Calculated properties

mBEEF run on Ga2Al2P3N in R3m finished: atomic volume = 17.7 A^3/atom
r2SCAN meta-GGA run on Sc3ZrN4 in Cmmm finished: atomic volume = 11.5 A^3/atom
PET-MAD-S 1.6 (machine-learned potential) run on InSn in Pmmn finished: atomic volume = 26.4 A^3/atom
SCAN run on ZrAlSe in P4/nmm finished: atomic volume = 19.7 A^3/atom
r2SCAN+rVV10 run on Na2V2Br5Cl in Amm2 (remark: not the ground state) finished: atomic volume = 28.4 A^3/atom
r2SCAN+D3(BJ) run on Hg4BrCl5I2 in Fmm2 finished: atomic volume = 31.0 A^3/atom
PET-MAD-S 1.6 (machine-learned potential) run on BaCa3Se4 in P4/mmm, at 2 GPa finished: atomic volume = 28.0 A^3/atom
PET-OMAD-S+D3(BJ) (machine-learned potential) run on GaBP2 in R3m finished: atomic volume = 15.2 A^3/atom
HSE12 run on Ag2CdSiSSe3 in Cm finished: atomic volume = 24.9 A^3/atom
MACE-MPA-0 (machine-learned potential) run on ordered CdSe0.6Te0.4 in R3m finished: atomic volume = 32.8 A^3/atom
PET-MAD-S 1.6 (machine-learned potential) run on La4Pt4MgCd in C2/m finished: atomic volume = 24.0 A^3/atom
HSE03 run on L11 PtCu in R-3m, ε_biax = +4.5% in the (11-20) plane finished: atomic volume = 14.7 A^3/atom